[PBEsol] Cu5Si (#12): ΔH_f = -0.08 eV/atom
[r2SCAN] Sc2CoAlGe (#12): ΔH_f = -0.65 eV/atom
[HSE06] Li2CdGeTe4 (#121) (remark: doubtful: it includes the strain energy of another functional's geometry): ΔH_f = -0.61 eV/atom
[HSE06] Cu2CdGeTe4 (#82) (remark: doubtful: it includes the strain energy of another functional's geometry): ΔH_f = -0.29 eV/atom
[rev-vdW-DF2] CaAgTeBr (#166): ΔH_f = -1.28 eV/atom
[HSE06] CuInTe2 (#31): ΔH_f = -0.37 eV/atom [expt.: CuInTe2 (I-42d): formation enthalpy -107.1 kJ/mol]
[PBEsol] wurtzite-stannite Cu2ZnSiSe4: ΔH_f = -0.38 eV/atom
[HSE06+D3(BJ)] C13H6Te12 (P-1) (remark: doubtful: it includes the strain energy of another functional's geometry): ΔH_f = 0.62 eV/atom
[TM] Fe5Co2 (C2/m) (remark: doubtful: it includes the strain energy of another functional's geometry): ΔH_f = -0.05 eV/atom
[PET-OMat-S (machine-learned potential)] GaAl3AsSb3 (P3m1): ΔH_f = -0.17 eV/atom
[MS-PBEl] Hg3AlSn4 (#65) (remark: doubtful: it includes the strain energy of another functional's geometry): ΔH_f = 0.06 eV/atom
[MS2] Sb3Te3O (P63/m) (remark: doubtful: it includes the strain energy of another functional's geometry): ΔH_f = -0.29 eV/atom